First-principles data

With the study of a defect (r2SCAN+rVV10, against HSE06's band edges, with one trapped carrier's self-interaction removed), we obtain for the point defect Cu(Zn) in Cd2Zn2TeSe3 [C2, No. 5] a mid-gap defect formation energy in the most favourable chemical-potential limit of 0.40 eV and a defect formation energy E_f (most stable site, E_F at mid-gap, growth conditions favoring the defect) of 0.40 eV.

With the study of a defect (r2SCAN, against HSE06's band edges), we obtain for interstitial Ag in Mg2SnGeN4 [Pmn21] a mid-gap defect formation energy in the most favourable chemical-potential limit of 4.02 eV and a mid-gap formation enthalpy ΔH_f of the Ag interstitial (Δμ_Ag = 0 relative to the element) of 4.02 eV.

With the study of a defect (r2SCAN, against HSE06's band edges), we obtain for the point defect Cu(Ga) in Ga2SiS [I-42d, No. 122] a mid-gap defect formation energy in the most favourable chemical-potential limit of 1.41 eV.

With the study of a defect (r2SCAN, against HSE06's band edges), we obtain for the point defect Fe(Si) in SiB3 [Imma, No. 74] a mid-gap defect formation energy in the most favourable chemical-potential limit of 2.64 eV.

Calculations on the point defect Mg(Ga) in RbGaO2 [Pbca, No. 61] with the study of a defect (r2SCAN, against HSE06's band edges, with one trapped carrier's self-interaction removed) yield a mid-gap defect formation energy in the most favourable chemical-potential limit of 0.44 eV.

Calculations on P on S's site in Ca(SCN)2 [C2/c] with the study of a defect (r2SCAN+rVV10, against HSE06's band edges) yield a mid-gap defect formation energy in the most favourable chemical-potential limit of 3.36 eV.

With the study of a defect (r2SCAN, against HSE06's band edges), we obtain for interstitial O in GeSi3O8 [P3221] a mid-gap defect formation energy in the most favourable chemical-potential limit of 3.19 eV and a midgap interstitial formation energy E_form relative to the elemental phase of 2.09 eV.

Calculations on Ge on N's site in N2SeS2O2 [C2/c] with the study of a defect (r2SCAN+rVV10, against HSE06's band edges) yield a mid-gap defect formation energy in the most favourable chemical-potential limit of 3.87 eV.

Calculations on the point defect Na(i) in Cd2OSe [I-42d, No. 122] with the study of a defect (r2SCAN, against HSE06's band edges) yield a mid-gap defect formation energy in the most favourable chemical-potential limit of -0.13 eV and a midgap interstitial formation energy E_form relative to the elemental phase of -1.35 eV.

With the study of a defect (r2SCAN+rVV10, against HSE06's band edges), we obtain for the point defect C(i) in Bi2GeS4 [R-3m, No. 166] a mid-gap defect formation energy in the most favourable chemical-potential limit of 1.31 eV and a midgap interstitial formation energy E_form relative to the elemental phase of 1.31 eV.

With the study of a defect (r2SCAN, against HSE06's band edges), we obtain for interstitial Zn in GeSiO4 [P3121] a mid-gap defect formation energy in the most favourable chemical-potential limit of 1.38 eV and a midgap interstitial formation energy E_form relative to the elemental phase of 0.69 eV.

With the study of a defect (r2SCAN, against HSE06's band edges), we obtain for the point defect Ag(Al) in Al2CS [I-42d, No. 122] a mid-gap defect formation energy in the most favourable chemical-potential limit of 4.14 eV.

With the study of a defect (r2SCAN+rVV10, against HSE06's band edges), we obtain for the point defect H(i) in beta-InSe [P63/mmc, No. 194] a mid-gap defect formation energy in the most favourable chemical-potential limit of 1.70 eV.

Calculations on Al on Si's site in Zn2SiO4 [I-42d] with the study of a defect (r2SCAN, against HSE06's band edges, with one trapped carrier's self-interaction removed) yield a mid-gap defect formation energy in the most favourable chemical-potential limit of 1.48 eV.

Calculations on the point defect Si(S) in InS [Pnnm, No. 58] with the study of a defect (r2SCAN, against HSE06's band edges) yield a mid-gap defect formation energy in the most favourable chemical-potential limit of 2.05 eV.

Calculations on interstitial Cl in TaNbO4 [C2/m] with the study of a defect (r2SCAN, against HSE06's band edges) yield a mid-gap defect formation energy in the most favourable chemical-potential limit of 0.57 eV and a midgap interstitial formation energy E_form relative to the elemental phase of -1.38 eV.